Simulation summary

According to optB88-vdW//PBE0-D3(BJ), the gas-phase reaction CH3N(CH3)CHCHN(CH3)CH3 → 2 CH3N(CH)CH3 (remark: not checked against measurements) has a molar enthalpy of reaction at 298 K of 359.7 kJ mol⁻¹.

At the RPBE level, near-interface O vacancy in Al2O3/GaN(0001) (1.1 Å into the amorphous Al2O3 from interface 1, the Ga face, (0001), of GaN against Al2O3, total charge 0, reaction: the O vacancy + H2 → 2 H on its cations) (remark: one path at one site in one model; not checked against measurements) shows an Ea,fwd of 0.44 eV, a reverse barrier of 1.43 eV and a reaction energy of -0.99 eV.

According to ωB97M-V//ωB97X-D3(BJ), gaseous Te(SH)2 (name: bis(sulfanyl)tellurium) has a proportion of Te 5p character in the vertically ionised molecular orbital of 90 %, a proportion of H 1s character in the vertically ionised molecular orbital of 4 % and an rms radius of the hole orbital for vertical ionization of 1.7 Å.

According to r2SCAN+rVV10, the reaction H2O(g) → OH* + H* (dissociative adsorption; OH goes to the Ga atom and H to the N atom) at two top atoms that surface each other across a trough (bare Ga and bare N) on bare GaN(10-10) surface (1.32 nm² surface cell) has a ΔZPE of reaction (separated reactants → product) of 0.09 eV.

At the HSE06 level, wz-AlN:Li,Ti with 2.08% Li and 4.17% Ti as percentages of all cation sites (zero pressure, one Al45Ti2LiN48 SQS) (remark: not checked against measurements) shows a lattice constant a of 3.118 Å and a lattice parameter c of 4.966 Å.

According to HSE06//r2SCAN+rVV10, the initially bare (10-10) surface of wurtzite ZnO, with 6.0 nm⁻² O each replaced by 2 Br (1.34 nm² surface cell) has a vacuum level offset between the modified and unmodified surfaces (modified minus unmodified), referenced to the bulk-like region of the slab of 1.44 eV.

At the r2SCAN level, Cu segregated to the coincidence interface between Ru(0001) and N-terminated TaN(0001) in the WC structure (ground-state solute site, one solute per 1.01 nm² of interface, lattice-matched at 16:13 surface cells with a 13.9° twist, TaN strained by 2.2% and 2.2%) (remark: an idealized interface, with no sites tried inside the TaN) shows a closest Cu-N separation at the solute atom of 2.12 Å, a closest Cu-Ru separation at the solute atom of 2.62 Å, a Bader partial charge of the Cu impurity atom of 0.33 e and a V_Vor(Cu solute) of 12.9 Å3.

According to CCSD(T)//ωB97X-D3(BJ), gaseous Nb(OH) (name: hydroxoniobium) (remark: not checked against measurements) has an IE_v of 6.84 eV, an adiabatic ionisation potential (AIP) of 6.48 eV, a vertical electron affinity of 0.83 eV, an adiabatic electron affinity (AEA) of 0.87 eV and a negative-ion vertical detachment energy of 0.89 eV.

At the CCSD(T)//ωB97X-D3(BJ) level, gaseous WFCl (name: chlorofluorotungsten) (remark: not checked against measurements; a ground state's spin is unsure) shows an adiabatic ionisation potential (AIP) of 8.27 eV, a vertical electron affinity of 1.24 eV, an adiabatic electron affinity (AEA) of 1.65 eV and a negative-ion vertical detachment energy of 1.97 eV.

At the r2SCAN+rVV10 level, a Si dangling bond back-bonded to three O atoms near the interface of SiO2 on Si0.75Ge0.25(001) strained to Si (3.6 Å into the amorphous SiO2 from interface 2, total charge 0, reaction: Si-H + HCl → Si-Cl + H2) (remark: one path at one site in one model; not checked against measurements) shows an energy of the reaction's starting structure, taking the isolated uncharged passivated site plus HCl in vacuum as zero of -0.33 eV, a TS energy vs. isolated neutral passivated site + HCl(g) of 1.23 eV, a final-state energy relative to the isolated neutral passivated site and gas-phase HCl of -0.85 eV and a ΔE of reaction, isolated reactants to isolated products of -1.04 eV.

At the harmonic transition-state theory on rev-vdW-DF2 level, the surface reaction SiN_ad → N_ad + Si_ad on the Al termination of γ-TiAl(110) (remark: this method missed its lab check on barriers) shows a base-10 logarithm of the forward reaction rate constant in s⁻¹ at 200 °C of 9.8, a base-10 logarithm of the forward reaction rate constant in s⁻¹ at 300 °C of 10.3, a base-10 logarithm of the forward reaction rate constant in s⁻¹ at 400 °C of 10.7 and a 300 °C reverse rate constant per site at unit coverages, log10(k/s⁻¹) of 9.3.

At the harmonic transition-state theory on r2SCAN+rVV10//rev-vdW-DF2 level, the reaction cyclo[CCCHCHCHCH]* → CCHCHCHCHC* on Si-terminated Mo3Si(110) (remark: the same calculation in rev-vdW-DF2 missed its lab check on barriers) shows a base-10 logarithm of the forward reaction rate constant in s⁻¹ at 200 °C of -2.9, a base-10 logarithm of the forward reaction rate constant in s⁻¹ at 300 °C of 0.0, a base-10 logarithm of the forward reaction rate constant in s⁻¹ at 400 °C of 2.0 and a log10 kr (s⁻¹) for the reverse reaction at 300 °C of 3.6.